DFT results

At the vdW-DF2 level, SiBr4 adsorbed on bare Ru(0001) (coverage 0.99 per nm², reacted: split into SiBr (on Ru) and 3 × Br (on Ru), 3 Br-Si bonds opened) (remark: the same calculation in r2SCAN+rVV10 missed its lab check; other products may be lower) shows an energy of reactive adsorption from the gas phase, negative for exothermic adsorption of -4.35 eV.